Q: What does r²SCAN+rVV10 on rescaled rev-vdW-DF2 geometries give for a single Ni-for-Si substitution 0.6 Å under the mixed Co–Si termination of CoSi(100) (remark: the same calculation in rev-vdW-DF2 missed its lab check on pure metals; the slab may have a lower magnetic state)?
A: The segregation energy ΔE_seg referenced to a like site 4.4 Å beneath the surface (negative values favour this site) is -0.04 eV.

Q: What does CCSD(T)//ωB97X-D3(BJ) give for the gas-phase ion-pair formation e⁻ + Ir(C2H4)(CO) → Ir(C2H4)⁻ + CO⁺ + e⁻ (remark: not checked against measurements; a ground state's spin is unsure)?
A: The thermodynamic threshold (T = 0 K) is 15.37 eV.

Task: estimate the a collision-limit estimate on PBE0-D3(BJ) result for the gas-phase reaction Mg(mmp)2 → Mg(mmp) + mmp (mmp: 1-methoxy-2-methyl-2-propoxo) (remark: not checked against measurements).
Answer: log₁₀ of the upper-bound high-pressure-limit rate coefficient in s⁻¹ at 200 °C -29.4, log₁₀ of the upper-bound high-pressure-limit rate coefficient in s⁻¹ at 300 °C -20.5 and log₁₀ of the upper-bound high-pressure-limit rate coefficient in s⁻¹ at 400 °C -14.3

Q: What does HSE06 on r²SCAN geometries give for an O atom (bonded to 2 In and 1 Zn; 3.21 Å from the defect) at an O vacancy (charge 0; the missing O was bonded to 1 In, 1 Ga and 1 Zn; nearest metals In at 1.8 Å, Zn at 1.9 Å, Ga at 2.3 Å, In at 2.9 Å and In at 3.5 Å) in glassy InGaZnO4 (remark: such values missed their lab check; a learned potential made the glass)?
A: The C_Q(¹⁷O) is 5.04 MHz.

Task: estimate the CCSD(T)//ωB97X-D3(BJ) result for gaseous FeS (name: iron monosulfide) (remark: not checked against measurements; a ground state's spin is unsure).
Answer: IE_ad 7.97 eV, adiabatic electron affinity EA_ad 1.84 eV and anion VDE 1.95 eV

Task: estimate the rev-vdW-DF2 result for adsorbed layer of O atoms on Ru(10-11) (surface cell area 0.93 nm²).
Answer: Φ at 9.7 adsorbates per nm² 6.41 eV, mean Bader charge per adsorbate at 9.7 per nm² -0.79 e, Φ at 11.9 adsorbates per nm² 6.68 eV, mean Bader charge per adsorbate at 11.9 per nm² -0.77 e, Φ at 15.1 adsorbates per nm² 7.19 eV and mean Bader charge per adsorbate at 15.1 per nm² -0.67 e

Task: estimate the r2SCAN meta-GGA result for an H atom (neighbours Ga at 1.57 Å (which has 4 O); nearest O at 2.47 and 2.63 Å) at an O vacancy holding one H (charge 0; as H on metal; the missing O was bonded to 2 Ga; nearest metals Ga at 1.8 Å, Ga at 2.5 Å, Zn at 2.7 Å, Ga at 2.8 Å and Zn at 3.0 Å) in a-In–Ga–Zn–O with cation ratio In:Ga:Zn = 1:4:1 (remark: not checked against measurements; a learned potential made the glass; this form is never the stable one in HSE06).
Answer: isotropic part of the ¹H hyperfine tensor 9 MHz, ¹H A-tensor principal value (smallest by absolute value) 7.3 MHz, ¹H hyperfine interaction along the principal axis of second-strongest coupling 7.6 MHz and ¹H hyperfine coupling tensor principal component (largest in magnitude) 12.0 MHz

Task: estimate the r²SCAN+rVV10 result for an adsorbed platinum cluster of 6 atoms on clean α-Al2O3(0001) (lowest total energy among the structures sampled, no cluster-surface reaction) (remark: this method missed its lab check).
Answer: average adatom–adatom binding energy per atom of the cluster, isolated-adatom reference (positive = attractive) 1.93 eV, energy required to detach a single atom from the cluster onto the bare surface as an isolated adatom 2.76 eV, E_f/atom, referenced to the bulk metal 1.73 eV, E_bind per atom, free-atom reference (positive = stable) 4.38 eV, energy cost of dividing into two surface-bound clusters with 4 and 2 atoms 2.88 eV and energy cost of dividing into two surface-bound clusters with 3 and 3 atoms 2.99 eV

Task: estimate the ωB97M-V//ωB97X-D3(BJ) result for the gas-phase dissociative ionization e⁻ + Ti(SiMe3)Cl3 → Ti(SiMe3)Cl2⁺ (rearranged) + Cl + 2 e⁻ (remark: not checked against measurements; a ground state's spin is unsure).
Answer: thermodynamic threshold (T = 0 K) 10.94 eV

Task: estimate the r²SCAN-D4//ωB97X-D3(BJ) result for the gas-phase dissociative ionization e⁻ + MgEtCl → MgEt + Cl⁺ + 2 e⁻ (remark: not checked against measurements).
Answer: thermodynamic threshold (T = 0 K) 17.83 eV

Task: estimate the r²SCAN on HSE06 geometries result for a complex of a native O interstitial and a native O interstitial in low quartz (O2Si) (charge 0, spin 1, about C1 symmetry, nucleus: O with 1 O at 1.20 Å, part of the defect and with the most spin) (remark: in a test radical the isotropic part was over 25% off the all-electron value).
Answer: isotropic part of the ¹⁷O hyperfine tensor -52.3 MHz and A_dip(¹⁷O) (A∥ = A_iso + 2A_dip) 46.8 MHz

Task: estimate the HSE06+rVV10 on r²SCAN+rVV10 geometries result for one K atom on free-standing pristine monolayer 1T-ZrS2 (remark: the same calculation in r2SCAN+rVV10 missed its lab check).
Answer: adsorption energy at the most stable site, relative to the isolated atom (positive = bound) 2.84 eV

Task: estimate the DFT-LDA result for In-substituted wurtzite Al0.83Sc0.17N (4.17% cation-site substitution) (stress-free, Al38Sc8In2N48 SQS supercell, one configuration) (remark: the same calculation in r2SCAN+rVV10 missed its lab check).
Answer: basal-plane high-frequency permittivity ε_∞,11, 3 ∥ c 5.02 and high-frequency dielectric constant parallel to the c axis 5.27

Task: estimate the rev-vdW-DF2 result for the loss of one B atom from adsorbed BOH to the Mo(111) surface, leaving OH* and B* (remark: not checked against measurements).
Answer: energy of reaction with all species adsorbed separately -0.01 eV

Task: estimate the RPBE//r²SCAN+rVV10 result for the reaction HCl(g) → HCl(surface, split or whole) on HCl-dosed β-Si3N4(0001) with 6.0 nm⁻² NH2 and 6.0 nm⁻² NH, at HCl coverage 2.7 nm⁻² (1.50 nm² surface cell) (remark: not checked against measurements).
Answer: mean ΔE_rxn from zero up to this coverage -0.78 eV and avg. reaction energy, initial coverage 1.3 nm⁻², final coverage as stated -0.96 eV

Task: estimate the HSE06 (partly with r²SCAN force constants) + Boltzmann transport (3- and 4-phonon and isotope scattering) result for c-BN (remark: only informally compared with measurements).
Answer: phonon heat conductivity at a temperature of 200 K 1820 W/mK, phonon heat conductivity at a temperature of 300 K 905 W/mK, phonon heat conductivity at a temperature of 400 K 665 W/mK and phonon heat conductivity at a temperature of 600 K 467 W/mK
Measurements on BN (F-43m) find a thermal conductivity of 6 W/(cm K) (cubic, 300 K).

Q: What does HSE06 hybrid DFT give for a complex of H at an interstitial site and F incorporated on the O sublattice in monoclinic O2Zr (most stable geometry for each charge state) (remark: the pair may not be bound; not checked against measurements)?
A: The thermodynamic transition level ε(+2/0) relative to the valence band maximum at a hydrostatic volumetric strain of -1.5% is 3.800 eV, the thermodynamic transition level ε(+2/0) relative to the valence band maximum at a hydrostatic volumetric strain of +1.5% is 3.801 eV, the defect level E(+2/0) − E_v, (001) biaxial strain of +2% is 3.775 eV, the Fermi level above E_V at which the stable charge state changes between +2 and 0, at -1% strain under uniaxial stress along [100] is 3.826 eV and the Fermi level above E_V at which the stable charge state changes between +2 and 0, at +1% strain under uniaxial stress along [100] is 3.759 eV.

Q: What does r²SCAN with HSE06 band edges give for a substitutional Be dopant in Ge (chemical potentials referenced to the elemental phases) (remark: an unsure finite-size correction; not checked against measurements)?
A: The defect formation energy E^f for a mid-gap Fermi level is 0.56 eV and the lowest-formation-energy charge state at midgap is -2 e.

Q: What does r2SCAN meta-GGA give for an O vacancy in an W(110)/amorphous HfO2/W(110) stack with 6.2 more O per nm² (amorphous HfO2 region, 5.6 Å away from the last atomic plane of the electrode at interface 2, bonded to 4×Hf, 8.8×10¹³ cm⁻²) (remark: one site in one model; only metastable here; not checked against measurements)?
A: The formation energy with E_F at the electrode Fermi level, relative to O2 molecules is 5.99 eV, the O scavenging energy, site to electrode interstitial (negative if favorable) is 6.06 eV and the interface segregation energy of O from this site, nearer interface (negative if favourable) is 1.66 eV.

Task: estimate the ωB97M-V/SMD//B3LYP-D4 result for the aqueous cleavage of the Si-O bond of Si(OSi(OH)3)2F-OSi(OH)3 (a cluster model of SiO2) by HF2⁻ (with 3 extra explicit water molecules and 1 M etchant, via an associative route) (remark: this method missed its lab check).
Answer: Gibbs free energy of the product complex relative to the separated reactants at 25 °C 4.5 kJ mol⁻¹

Task: estimate the r2SCAN meta-GGA result for O_i in a-In-Ga-Zn-O (In:Ga:Zn = 5:1:6) (at a site where it rests at charge 0 as a peroxide ion, with O bonded to In at 2.20 Å, In at 2.28 Å, In at 2.55 Å, and O bonded to In at 2.23 Å, In at 2.28 Å, Zn at 2.40 Å) (remark: a learned potential made the glass; not checked against measurements, and a related check on crystals missed; one site in one model; includes a lasting rearrangement of the glass).
Answer: transition level (0/2-) above E_v 0.61 eV

Task: estimate the HSE06-D3(BJ)//r²SCAN+rVV10 result for the reaction [C4H10O3Si]H* + HfCp(NMe2)3 → [C4H10O3Si]Hf(C5H5)(NMe2)2* + HNMe2 (HfCp(NMe2)3 = (cyclopentadienyl)tris(dimethylamido)hafnium) at a full inhibitor layer of butyltrihydroxysilane (bound by Si(nBu)(OH)3 + OH* → SiC4H11O3* + H2O; 4.2 per nm²), less one molecule per cell, on non-crystalline HfO2 with 6.7 surface OH groups per square nanometer (1.19 nm² supercell) (remark: not checked against measurements; one patch of a glass that a learned potential made; the reference layer relaxed to a lower form).
Answer: ΔE, separated reactants → adsorbed products -1.18 eV

Q: What does PBE0-D3(BJ)//ωB97X-D3(BJ) give for the gas-phase dissociative ionization e⁻ + SnF4(py) → SnF4 + pyridine⁺ + 2 e⁻ (py: pyridine) (remark: not checked against measurements)?
A: The thermodynamic threshold (T = 0 K) is 10.23 eV.

Task: estimate the r²SCAN+rVV10 result for the W(110)/w-Al0.75Sc0.25N(0001)/W(110) capacitor in short circuit (8 cation planes thick, ordered alloy with zigzag chains of the rarer cation, bcc W strained to fit the film, abrupt single-domain model, at the interface that the polarization points away from) (remark: not checked against measurements; the electrode is strained by up to 6.7%).
Answer: interface distance d from the film's terminal cations to the electrode's first atomic layer 2.61 angstrom, vertical buckling in the electrode's terminating layer at the interface 0.51 angstrom, net Bader charge on the half of the electrode adjacent to the interface 3.64 e/nm², mean QTAIM charge of the outermost N atoms in the film -2.04 e and furthest extent of the film's nitrogen beyond its last cation layer towards the electrode 0.78 angstrom